First-principles data

wurtzite AlN (P63mc), Hf on Al's site next to interstitial H, charge -1, spin 1/2, about C1 symmetry, nucleus: Al with 4 N at 1.88 to 1.95 Å, 3.01 Å from the atom with the most spin
functional: DD-PBE0 on HSE06 geometries
remark: the isotropic part lacks core polarization
isotropic hyperfine parameter a for ²⁷Al: 2.43 MHz
²⁷Al dipolar hyperfine coupling b (A∥ = a_iso + 2b): 9.10 MHz

alpha-aluminum oxide (R-3c), Ru(Al), charge 0, spin 1/2, about C3 symmetry, nucleus: Al with 6 O at 1.85 to 1.99 Å, 3.54 Å from the atom with the most spin, mean of 3 alike
functional: DD-PBE0 on HSE06 geometries
remark: the isotropic part lacks core polarization
isotropic hyperfine parameter a for ²⁷Al: 2.70 MHz
²⁷Al dipolar hyperfine coupling b (A∥ = a_iso + 2b): 0.67 MHz